Simulation summary

At the PET-OMAD-S (machine-learned potential) level, Na2TaNbO6 (space group Fm-3m) (at 2.5 GPa) shows an atomic volume of 12 A^3/atom.
At the PET-OMAD-S (machine-learned potential) level, HfNb$_{4}$N$_{5}$ (space group I4/mmm) (at p = 3 GPa) shows an atomic volume of 11 A^3/atom.
According to PBE, CsReS$_{4}$ (space group I4$_{1}$/amd) (remark: without LO-TO splitting) has an ω$_{max}$(Γ) of 503 cm-1.
At the PBEsol level, bilayer strontium ruthenate (space group I4/mmm) (ε_[001] = -2.4%, uniaxial) shows a net magnetic moment μ of 0.3 μB/atom.